When Hg3S2F2 (space group I213) is calculated with r²SCAN, the strongest IR peak position is 115 cm^-1, the infrared intensity IIR of the strongest IR-active phonon is 482 km/mol, the infrared intensity sum is 1440 km/mol and the max. polar LO freq. is 331 cm^-1.
We ran r²SCAN+rVV10 on As2Te2S (space group P-1) (at 300 K) and found that its single-grain lattice thermal conductivity κl (a axis, 100 nm grain) is 0.79 W/(m K), its grain-interior phonon thermal conductivity parallel to b at 100 nm grain size is 0.90 W/(m K) and its lattice thermal conductivity along the c axis within a single 100 nm grain is 0.56 W/(m K).